{"formula": "Nb-Mo-Co compound NbMo3Co8", "sg": "P-4m2", "xc": "r2SCAN", "electronic density of states near the Fermi level (within about 0.4 eV) [states/eV per atom]": 1.050, "spin polarization P close to the Fermi level [%]": -23.76, "maximum local spin moment [μB]": 1.884}
{"formula": "barium palladium oxide Ba2PdO3", "sg": "Immm", "case": "neutral O interstitial, 30-atom cell", "xc": "PBE", "electronic density of states near the Fermi level (within about 0.4 eV) [states/eV per atom]": 0.231}
{"formula": "calcium manganese antimonide CaMn2Sb2", "sg": "P-3m1", "case": "under -2.4% of biaxial strain in the (0001) plane (on the ordered crystal's own axes)", "xc": "PBEsol", "remark": "doubtful", "electronic density of states near the Fermi level (within about 0.4 eV) [states/eV per atom]": 0.418}
{"formula": "yttrium titanium oxide Y3TiO6", "sg": "P-62m", "case": "P substituting for O (next to 2 Ti), 5.56% P", "xc": "r2SCAN", "electronic density of states near the Fermi level (within about 0.4 eV) [states/eV per atom]": 0.294, "spin polarization P close to the Fermi level [%]": 59.28, "total spin moment per cell [μB]": 1.793, "maximum local spin moment [μB]": 0.516}
{"formula": "Zn-Ga compound Zn5Ga", "sg": "P-6m2", "xc": "LDA", "electronic density of states near the Fermi level (within about 0.4 eV) [states/eV per atom]": 0.270}
{"formula": "tungsten molybdenum silicide W4MoSi10", "sg": "Fmmm", "case": "Re substituting for W (site 1 of 2), 1 in 12", "xc": "PBEsol", "electronic density of states near the Fermi level (within about 0.4 eV) [states/eV per atom]": 0.135}
{"formula": "TaMoS2Se2", "sg": "P3m1", "case": "Cl substituting for Se (next to 3 Mo), 1 in 8", "xc": "LDA", "electronic density of states near the Fermi level (within about 0.4 eV) [states/eV per atom]": 0.485}
{"formula": "In2GaP2Bi", "sg": "P3m1", "case": "Si substituting for Bi, 1 in 4", "xc": "vdW-DF-cx", "electronic density of states near the Fermi level (within about 0.4 eV) [states/eV per atom]": 0.111}
{"formula": "tungsten molybdenum nitride W4Mo3N7", "sg": "P-6m2", "xc": "rSCAN", "electronic density of states near the Fermi level (within about 0.4 eV) [states/eV per atom]": 0.543}
{"formula": "titanium mercury lead carbide Ti4HgPbC2", "sg": "P-6m2", "case": "Ge substituting for Pb, 1 in 4", "xc": "PBEsol", "electronic density of states near the Fermi level (within about 0.4 eV) [states/eV per atom]": 0.493}
{"formula": "vanadium nickel silicide VNiSi", "sg": "F-43m", "case": "neutral Si vacancy, 24-atom cell", "xc": "PBEsol", "remark": "doubtful", "electronic density of states near the Fermi level (within about 0.4 eV) [states/eV per atom]": 0.848, "spin polarization P close to the Fermi level [%]": 28.06}
{"formula": "Mn-Fe-Ni compound Mn2Fe3Ni7", "sg": "Fmmm", "xc": "r2SCAN", "electronic density of states near the Fermi level (within about 0.4 eV) [states/eV per atom]": 0.589, "spin polarization P close to the Fermi level [%]": -52.11, "maximum local spin moment [μB]": 3.570}